## LaPd₂Ga (space group #194)
hybrid DFT (HSE06) results
volume per atom: 20.6 Å³ per atom

## Hf₂Ta₃N₄ (space group #164)
DFT-PBEsol results
volume per atom: 11.8 Å³ per atom

## LiAg₂Al₃Te₆ (space group #157)
PET-OMAD-S (machine-learned potential) results
volume per atom: 26.2 Å³ per atom

## SrIrZn₂ (space group #160), -4.5% isotropic strain within the (0001) plane
HSE12s results
volume per atom: 21.3 Å³ per atom